Computed values

Task: estimate the LAK on r²SCAN geometries result for an O atom (bonded to 1 In, 1 Ga and 1 Zn; 3.85 Å from the defect) at interstitial H (charge +1; as a hydroxyl; nearest metals Ga at 2.5 Å, Zn at 2.7 Å, In at 2.9 Å, Ga at 3.0 Å and In at 3.0 Å) in amorphous InGaZnO4 of low density (5.24 g/cm³) (remark: such values missed their lab check; a learned potential made the glass).
Answer: quadrupole coupling C_Q of ¹⁷O 4.05 MHz